With LDA, we obtain for NiAuIn [Imma] (remark: doubtful: it includes the strain energy of another functional's geometry) a formation energy of 0.0 eV per atom.

With GGA-PBEsol, we obtain for rocksalt indium phosphide [Fm-3m] (-1% biaxial strain parallel to (110)) a density of states within about 0.2 eV of the Fermi level of 0.521 states/eV per atom, a mean Fermi velocity of 7.500 10⁵ m/s, an energy relative to the unstrained cell of 2.105 meV/atom and a mean in-plane stress, positive in tension of -1.642 GPa.

Calculations on SrAsH [R3m] with GGA-PBEsol yield a hole mass (harmonic mean over directions) of 0.231 m_e, a shear modulus (Hill average) of 22.04 GPa, a Young's modulus (Hill average) of 55.18 GPa, an elastic constant C11 of 68.71 GPa and an elastic constant C12 of 24.44 GPa.

Calculations on BiLaLi2Se2S2 [P2/m] with HSE (remark: doubtful: it includes the strain energy of another functional's geometry) yield an energy of mixing from Li2LaBiSe4 and Li2LaBiS4 in the P2/m structure of 21.05 meV/atom.

Calculations on ScBiS2 [C2/c] with GGA-PBEsol yield a formation energy of -1.3 eV per atom.

With GGA-PBEsol, we obtain for barium cadmium calcium selenide (Ba2CdCaSe4) [P2/m] a bulk modulus of 48 GPa.

With HSE, we obtain for Al2In3P2Sb3 [R3m] (at the lattice parameters of Ga3Al2P2Sb3) a density of states within about 0.2 eV of the Fermi level of 0.059 states/eV per atom.

With GGA-PBEsol, we obtain for MnTlAl2 intermetallic [I4/mmm] (remark: not the ground state) a volume of 16 Å³ per atom.

With rVV10, we obtain for Ba2Al3Ag intermetallic [R-3m] (remark: doubtful: it includes the strain energy of another functional's geometry) a formation energy of -0.2 eV per atom.

Calculations on AsP7 [P1] with HSE06+D3(BJ) (remark: doubtful: it includes the strain energy of another functional's geometry) yield an energy of mixing from P and As in the Cmce structure of 16.28 meV/atom.

With GFN1-xTB (tight binding), we obtain for titanium disulfide [Pbca] a computed smallest direct gap of 0.495 eV.

With GGA-PBEsol, we obtain for Ga2NSb [Pmc21] (under uniaxial strain of -1.2% in the [100] direction) a lowest optical phonon at the zone centre (negative if imaginary) of 39.30 cm⁻¹.

Calculations on MnRu3Sn8 intermetallic [P422] with MACE-MPA-0 (machine-learned potential) yield a shear modulus (Hill average) of 48.19 GPa, a Young's modulus (Hill average) of 125.3 GPa, a highest zone-centre vibration of the computed cell of 183.3 cm⁻¹, a Poisson's ratio (Hill average) of 0.300, a longitudinal speed of sound in a polycrystal of 4.322 km/s and a transverse speed of sound in a polycrystal of 2.311 km/s.

With HSE, we obtain for Al4NAs3 [Amm2] (remark: doubtful: the average over energy may be far from the value at the Fermi level itself, and can even change the other way) a density of states within about 0.2 eV of the Fermi level of 0.036 states/eV per atom.

With PET-OMat-S (machine-learned potential), we obtain for YNiGe [P63/mmc] a bulk modulus of 96 GPa.

With GGA-PBEsol, we obtain for Sc3Os3Ge2Si [P-62m] a volume of 15 Å³ per atom.

With HSE, we obtain for Zn6Hg2S5Se3 [P3m1] a mean electron effective mass of 0.16 electron masses.

Calculations on KAlC2O6 [R-3] with GGA-PBEsol yield a lowest optical phonon at the zone centre (negative if imaginary) of 125.3 cm⁻¹, a mean electronic relative permittivity of 2.605, a mean lattice thermal conductivity at 300 K of 4.876 W/(m K), a lattice thermal conductivity across the c axis at 300 K of 6.483 W/(m K), a lattice thermal conductivity along the c axis at 300 K of 1.664 W/(m K) and a mean lattice thermal conductivity at 300 K with a single isotope of each element of 4.901 W/(m K).

Calculations on hexagonal magnesium boron nitride (-2% biaxial strain parallel to (0001)) with r²SCAN yield an energy relative to the unstrained cell of 7.929 meV/atom and a mean in-plane stress, positive in tension of -5.144 GPa.

Calculations on barium gold silicide (BaAuSi) [P63/mmc] with PET-OMat-S (machine-learned potential) yield a volume of 28 Å³ per atom.

With GGA-PBEsol, we obtain for strontium palladium oxide (SrPdO3) [Cmcm] a shear modulus (Hill average) of 73.32 GPa, a Young's modulus (Hill average) of 189.2 GPa, a highest zone-centre vibration of the computed cell of 580.1 cm⁻¹, a Poisson's ratio (Hill average) of 0.291, a longitudinal speed of sound in a polycrystal of 6.104 km/s and a transverse speed of sound in a polycrystal of 3.316 km/s.

Calculations on InScTi2Ag2 intermetallic [I4mm] with r²SCAN yield a computed band gap of 0.0 eV.

With TASK, we obtain for NbIrSn intermetallic [F-43m] (+0.8% biaxial strain parallel to (001)) a computed smallest direct gap of 1.488 eV.

With vdW-DF2, we obtain for beryllium cadmium zinc sulfide (BeCdZn2S4) [Amm2] (remark: without LO-TO splitting) a highest zone-center phonon frequency of 443 cm⁻¹.